{"formula": "ZnCrP2O7", "sg": "P-1, no. 2", "xc": "HSE06", "calculated band gap E_g [eV]": 4.23}
{"formula": "RbNa2SbSe4", "sg": "I-42m", "xc": "HSEsol", "calculated band gap E_g [eV]": 2.57}
{"formula": "BaTbAgS3", "sg": "C2/m", "xc": "r2SCAN+rVV10", "remark": "4f levels left out", "calculated band gap E_g [eV]": 1.20}
{"formula": "Zr3TlC2", "sg": "P63/mmc, no. 194", "xc": "HSE06", "calculated band gap E_g [eV]": 0.00}
{"formula": "Ca5(AsO4)3Cl", "sg": "P63", "xc": "DD-r2SCANH with spin-orbit coupling", "calculated band gap E_g [eV]": 7.20}
{"formula": "Au2SnF8", "sg": "P-1, no. 2", "xc": "r2SCAN", "calculated band gap E_g [eV]": 1.92}
{"formula": "PtHf12Sn3O32", "sg": "C2, no. 5", "xc": "HSE06", "calculated band gap E_g [eV]": 4.21}
{"formula": "Ca4AsCl5", "sg": "C2/m, no. 12", "xc": "HSE06", "calculated band gap E_g [eV]": 2.60}